DFT results

crystal, space group, case, functional, remark, result
hexagonal ordered MoSe0.5S1.5, P-6m2, -, r²SCAN+rVV10, -, volume 19 Å³ per atom
monoclinic barium hexathiohypodiphosphate, P2_1/c, "P-site vacancy, in the growth environment that most promotes this defect", r²SCAN+rVV10 with HSE06 band edges, -, formation energy with Fermi level in mid gap 1.80 eV
(100) orthorhombic La6BO6N3 surface, Cmcm, "La6BO6N3 termination above La6BO6N3, from the bulk band edges", hybrid DFT (HSE06), -, ionization potential 3.6 eV
orthorhombic TlCuThSe3, Cmcm, "substitutional F on the Se site, 8f lattice site located at 0, 0.37, 0.57", r²SCAN+rVV10 with HSE06 band edges, -, zero phonon line (hole capture at charge -1) 1.72 eV; relaxation energy (hole capture at charge -1) 0.57 eV; mean phonon energy (hole capture at charge -1) 15 meV; lower bound on the Huang Rhys factor (hole capture at charge -1) 37.1; classical barrier to nonradiative capture (hole capture at charge -1) 0.58 eV; emission peak if radiative (hole capture at charge -1) 1.15 eV
(110) orthorhombic Ga2GeO5 surface, Pnnm, 2 O termination above a half-occupied layer of Ga2Ge2O2 and O, DFT (r2SCAN), -, filled surface states above valence top 1.47 eV; tensile surface stress averaged over directions 1.4 N/m
monoclinic double perovskite Sr2CaMoO6, -, "substitutional N on the O site, site multiplicity 4, Wyckoff letter e, coordinates 0.36 0.23 0.05", hybrid DFT (HSE06), further charges may be stable, transition level above valence band (+3/+2) 1.21 eV; transition level below conduction band (+3/+2) 2.57 eV; transition level above valence band (+2/-1) 2.11 eV; transition level below conduction band (+2/-1) 1.68 eV
triclinic ordered Ga1.75Al0.25O3, P-1, "Ga on the Al site, in the growth environment that most promotes this defect", r²SCAN with HSE06 band edges, -, formation energy with Fermi level in mid gap 0.11 eV
Tb3Cu3Sb4, I-43d, "Sn on Sb's site, in the growth that favours it most", r²SCAN with HSE06 band edges, further charges may be stable, formation energy with Fermi level in mid gap 0.80 eV
stibnite (antimony(III) sulfide), -, "substitutional Te on the Sb site, Wyckoff 4c, x = 0.03, y = 0.25, z = 0.17", r²SCAN+rVV10 with HSE06 band edges, -, zero phonon line (electron capture at charge 0) 0.93 eV; relaxation energy (electron capture at charge 0) 0.48 eV; mean phonon energy (electron capture at charge 0) 21 meV; lower bound on the Huang Rhys factor (electron capture at charge 0) 22.7; classical barrier to nonradiative capture (electron capture at charge 0) 0.11 eV; emission peak if radiative (electron capture at charge 0) 0.46 eV
C18H10Cl8CuF4N2S2, P-1, "(001) surface, ending in H over H (out of CH), C (out of CuC2), C (out of CH), N, C, C (out of CCl) and H, from the bulk band edges", hybrid DFT (HSE06), -, electron affinity 3.4 eV
(011) orthorhombic SrCd2 surface, Imma, Sr termination above Cd, DFT (r2SCAN), -, outer atoms move out from slab middle (Sr) -0.04 Å
monoclinic Cu2ZnSiTeS3, Cm, substitutional Ni on the Zn site, DD-RSH-CAM, -, transition level above valence band (0/-1) 1.96 eV; transition level below conduction band (0/-1) 0.20 eV
zinc-blende boron arsenide, -, "Mo hopping between interstitial positions, q=+1, unpaired electrons: 1", RPA+ on HSE06's orbitals, "If the spin changes on the way, to 3 unpaired electrons, the barrier in r2SCAN could be as low as 3.10 eV; If the spin changes on the way, to 3 unpaired electrons, the barrier in HSE06 could be as low as 3.05 eV; HSE06's own value at that k-point differs by 0.33 eV from that with the cell's usual sampling, so the defect's levels disperse or its state differs; this method missed its lab check", migration barrier (in all three dimensions) 3.52 eV
(0001) 2H-silver nickelate surface, P6_3/mmc, O termination above Ni, DFT (r2SCAN), -, work function 7.6 eV
(111) double perovskite Sr2AlSbO6 surface, -, "a half-occupied layer of Al termination above SrO3, from the bulk band edges", hybrid DFT (HSE06), -, electron affinity 1.3 eV
(001) orthorhombic Ba6BiSe4 surface, Cmcm, a half-occupied layer of BaBi termination above Ba, r²SCAN+rVV10, -, surface energy 0.6 J/m²